[rev-vdW-DF2] SiOH adspecies on the Si termination of tetragonal MoSi2(112) (remark: the surface itself rearranges): shortest bond from adsorbate Si to surface Si = 2.35 Å, shortest bond from adsorbate Si to surface Mo = 2.65 Å, O-H bond length within the adsorbate = 0.97 Å, O-Si bond length within the adsorbate = 1.66 Å